First-principles data

TaNbCr4 (I-4m2)
functional: r2SCAN+rVV10
density of states within about 0.4 eV of the Fermi level: 0.999 states/eV per atom

FeTi4Zn (P4/mmm, tetragonal)
functional: r2SCAN+rVV10
density of states within about 0.4 eV of the Fermi level: 0.723 states/eV per atom

Cl2F2KTi (P4/mmm, tetragonal)
functional: BLYP
density of states within about 0.4 eV of the Fermi level: 0.412 states/eV per atom
spin polarisation near the Fermi level: 95.36 %
largest spin moment on one atom: 0.909 μB

hexagonal B2Hf
functional: HSE12s
density of states within about 0.4 eV of the Fermi level: 0.084 states/eV per atom

ScSe2 (C2/m, monoclinic)
functional: AM05
density of states within about 0.4 eV of the Fermi level: 0.334 states/eV per atom

1T-Se2Ti
functional: r2SCAN+D3(BJ)
density of states within about 0.4 eV of the Fermi level: 0.298 states/eV per atom
highest zone-centre vibration of the computed cell: 306.3 cm⁻¹

NbMo5 (P2/m)
functional: rVV10
density of states within about 0.4 eV of the Fermi level: 0.561 states/eV per atom

C4Ge7Sn (P3m1, trigonal)
functional: DFT-HSE06
density of states within about 0.4 eV of the Fermi level: 0.113 states/eV per atom